PdCrO4 (Cmcm, orthorhombic) | r²SCAN | site magnetic moment (max.) 1.05 μ_B | magnetic polarization J 0.00 T | magnetic energy difference ΔE = E_other − EFM (lowest-energy other order) -72 meV per magnetic atom
FeGeP2 (Pna21) | r²SCAN | site magnetic moment (max.) 2.85 μ_B | magnetic polarization J 0.00 T | magnetic energy difference ΔE = E_other − EFM (lowest-energy other order) -280.5 meV per magnetic atom
LiGdSiS4 (I-4) | r²SCAN | site magnetic moment (max.) 6.99 μ_B | magnetic polarization J 0.00 T | magnetic energy difference ΔE = E_other − EFM (lowest-energy other order) -2.7 meV per magnetic atom
NaCa3MnO5 (C2/m, monoclinic) | r2SCAN+U | site magnetic moment (max.) 3.32 μ_B | magnetic polarization J 0.00 T | magnetic energy difference ΔE = E_other − EFM (lowest-energy other order) -10 meV per magnetic atom